Computed values

With HISS, we obtain for missing O atom with H added, near the boundary of amorphous Al₂O₃ on amorphous InGaZnO₄ (0.2 Å from interface 1 on the amorphous InGaZnO₄ side) (remark: one site in one model; a metastable level in HSE06; the passivant doesn't stay bonded at the defect; its depth differs with its charge; the same calculation in HSE06 missed its lab check) a trap energy ET − EV for the +2/+1 transition, with respect to the a-InGaZnO₄ valence band of 1.67 eV.
With HSE06 hybrid DFT, we obtain for an O vacancy with added H near the interface of amorphous HfO2 on amorphous InGaZnO4 (0.0 Å into the amorphous HfO2 from interface 1) (remark: one site in one model; one charge is only metastable; the glass itself may hold the carrier; the passivant doesn't stay bonded at the defect; includes a wider rearrangement of the stack; its depth differs with its charge; this method missed its lab check) a trap energy ET − EV for the +3/+1 transition, with respect to the a-InGaZnO₄ valence band of 2.85 eV.